| Formula | Space group | System | Method | Result |
|---|---|---|---|---|
| CdIn2O4 (cadmium indium oxide) | I41/amd, No. 141 | Zr_{In}, sublattice concentration 1/8 | GGA-PBE | lattice parameter along the a axis 6.619 Å; cell parameter along the c axis 9.375 Å; avg. dopant–NN distance (6 neighbors) 2.138 Å; relative variation of the volume per atom 1.102 % |
| ordered SnS1.5Se0.5 | Imm2, No. 44 | P_{S} (site 3 of 3), sublattice concentration 1/12 | r²SCAN | net spin magnetization integrated over the cell 0.998 Bohr magnetons; largest atomic spin magnetic moment 0.318 Bohr magnetons |
| bcc Fe | Im-3m, No. 229 | (111) facet, film 5.7 angstroms in thickness | GGA-PBE | DOS within ~0.2 eV of EF 1.220 states/eV per atom; near-EF spin polarization -47.17 %; largest atomic spin magnetic moment 2.853 Bohr magnetons |
| SnPt2Te6 (tin platinum telluride) | P-3m1, No. 164 | Sn_{Pt}^×, 36-atom simulation cell | GGA-PBE | DOS within ~0.4 eV of EF 0.430 states/eV per atom |